DFT results

crystal	system	theory	Zn-C bond length in the transition state (breaking bond) [Å]	abs(ν_imag) at the TS, rigid slab [cm^-1]	net Bader charge of the adsorbate at the transition state [e]	ZPE correction to the forward barrier [eV]
Zn(C2H5)2(ads) → Zn(C2H5)(ads) + C2H5(ads) on Zn-covered Rh(111), initial Zn coverage 15.9 atoms nm⁻²	1.01 nm² cell	rev-vdW-DF2	2.36	51	-0.18	-0.01